## trigonal PbSi3 (space group P3m1, #156)
LAK results
density of states within about 0.4 eV of the Fermi level: 0.150 states/eV per atom

## monoclinic Pd8Zn2Pb (space group C2/m, #12)
DFT-PBEsol results
density of states within about 0.4 eV of the Fermi level: 0.524 states/eV per atom

## HfZrVS6 (space group Cm), spins alternating (010) planes
rVV10 results
density of states within about 0.4 eV of the Fermi level: 0.426 states/eV per atom
largest spin moment on one atom: 1.050 μB
energy relative to the ferromagnetic start: 6.37 meV per V atom

## rhombohedral W3Si4C7 (space group R3m, #160), pressurized to 7.5 GPa
DFT-PBEsol results
density of states within about 0.4 eV of the Fermi level: 0.331 states/eV per atom

## monoclinic V2RhNi8 (space group C2/m, #12)
DFT (r2SCAN) results
density of states within about 0.4 eV of the Fermi level: 1.125 states/eV per atom

## monoclinic TaNiPt (space group C2/m, #12), pressurized to 3 GPa
DFT (r2SCAN) results
remark: doubtful: the average over energy may be far from the value at the Fermi level itself, and can even change the other way
density of states within about 0.4 eV of the Fermi level: 0.409 states/eV per atom

## triclinic CoNi2Sb8 (space group P-1, #2)
DFT (r2SCAN) results
density of states within about 0.4 eV of the Fermi level: 0.450 states/eV per atom

## monoclinic Pt4ZrSTe9 (space group Cm, #8), same cell size and shape as Hf4ZrSTe9
DFT (LDA) results
density of states within about 0.4 eV of the Fermi level: 0.285 states/eV per atom

## orthorhombic Pd8In2SnPbSb4 (space group Cmmm, #65)
hybrid DFT (HSE06) results
density of states within about 0.4 eV of the Fermi level: 0.390 states/eV per atom

## monoclinic HfZr5C3N3 (space group Cm, #8), -2.4% (001) biaxial strain
DFT (LDA) results
density of states within about 0.4 eV of the Fermi level: 0.302 states/eV per atom

## hexagonal Hf2Co3Ge (space group P63/mmc, #194)
DFT (r2SCAN) results
density of states within about 0.4 eV of the Fermi level: 0.804 states/eV per atom

## orthorhombic Ti5TaRu6 (space group Cmmm, #65)
vdW-DF2 results
density of states within about 0.4 eV of the Fermi level: 0.570 states/eV per atom

## orthorhombic Cd2SnSTeSe (space group Cmcm, #63)
DFT (r2SCAN) results
density of states within about 0.4 eV of the Fermi level: 0.186 states/eV per atom

## RuMoS4Cl (space group P4/nmm)
vdW-DF2 results
density of states within about 0.4 eV of the Fermi level: 0.787 states/eV per atom

## C4N5S3 (space group P-1)
BEEF-vdW results
density of states within about 0.4 eV of the Fermi level: 0.189 states/eV per atom

## trigonal LaIrBiO6 (space group P-31c, #163), same cell size and shape as LaIrSbO6
MS-B86bl results
density of states within about 0.4 eV of the Fermi level: 0.392 states/eV per atom
spin polarisation near the Fermi level: -46.00 %
largest spin moment on one atom: 0.644 μB